Calculated properties

- BaH2 (Pnma): DFT (PBEsol) enthalpy of formation -0.5 eV per atom [experiment: formation enthalpy -177 kJ/mol (298 K)]
- anatase TiO2, anatase polymorph as input: DFT-LDA enthalpy of formation -3.4 eV per atom [experiment: formation enthalpy -224.6 kcal/mol (anatase, 298 K)]
- InGa5P3As3 (P3m1, trigonal): GW (G0W0 from PBE) theoretical Eg (direct) 1.213 eV
- ZrTa2Si3 (P-3m1): DFT (PBEsol) enthalpy of formation -0.3 eV per atom
- RbNb2O5 (Cmmm), -2.25% biaxial strain in the (001) plane, other dimensions held: DFT (r2SCAN) density of states N(E) averaged over approximately EF ± 0.2 eV 0.187 states/eV per atom, energy relative to the unstrained structure 20.64 meV atom⁻¹, average in-plane stress (tensile positive) -11.84 GPa
- In3PSb2 (P3m1, trigonal): SevenNet-0 (machine-learned potential) enthalpy of formation -0.1 eV per atom
- thallium bismuth sulfide TlBiS2 (R-3m, rhombohedral): DFT-LDA (remark: without LO-TO splitting) highest Γ-point phonon frequency 241 cm^-1
- WMo2 (Fmmm), -0.75% biaxial strain in the (001) plane: EAM (force field) energy relative to the unstrained structure 2.768 meV atom⁻¹, average in-plane stress (tensile positive) -3.805 GPa
- Ba2CaTeO6 (I4/m, tetragonal): DFT (PBE) mean atomic volume 15 A^3/atom
- Ga4PAs3 (Pmm2, orthorhombic): DFT (PBE) enthalpy of formation -0.4 eV per atom
- titanium hafnium oxide TiHfO4 (Cmmm, orthorhombic), keeping the GeHfO4 lattice: hybrid DFT (HSE06) theoretical VBM–CBM gap 3.7 eV [experiment: TiHfO4 (orthorhombic, Pbcn): optical gap 3.42 eV (film, annealed, indirect allowed transition, XPS Hf:Ti 0.38:0.62, optical absorption)]
- yttrium scandium nitride Y2Sc3N5 (R-3m, rhombohedral): MACE-MPA-0 (machine-learned potential) enthalpy of formation -1.8 eV per atom